AlN (aluminum nitride), $\mathrm{Li_{Al}}$–$\mathrm{Zn_{Al}}$, charge 0, spin 3/2, about Cs symmetry, nucleus: Al with 4 N at 1.87 to 1.89 Å, 1.89 Å from the atom with the most spin, mean of 2 alike, the higher in isotropic coupling's size of 2 such | HSE06 (remark: the isotropic part lacks core polarization) | principal ²⁷Al hyperfine value (smallest in size) -8.48 MHz | principal ²⁷Al hyperfine value (middle in size) -9.53 MHz | principal ²⁷Al hyperfine value (largest in size) -9.70 MHz
α-aluminum oxide, point defect $\mathrm{Ru_{Al}}$, charge +2, spin 3/2, about C3 symmetry, nucleus: Al with 6 O at 1.82 to 2.05 Å, 3.6 Å from the atom with the most spin, mean of 3 alike | HSE06 (remark: the isotropic part lacks core polarization) | principal ²⁷Al hyperfine value (smallest in size) 0.35 MHz | principal ²⁷Al hyperfine value (middle in size) 0.43 MHz | principal ²⁷Al hyperfine value (largest in size) 2.35 MHz